First-principles data

| Formula | Symmetry | Case | Theory | Remark | Result |
|---|---|---|---|---|---|
| beta-lithium arsenate | - | neutral O vacancy (V_O) (site 3 of 3), 32-atom cell, from the pure elements | DFT-PBE | doubtful: it includes the strain energy of another functional's geometry | formation energy 3.0 eV |
| rhombohedral ordered Sn0.25Si0.25Ge0.5 | R3m, No. 160 | - | DFT (LDA) | doubtful: it includes the strain energy of another functional's geometry | formation energy 0.1 eV/atom |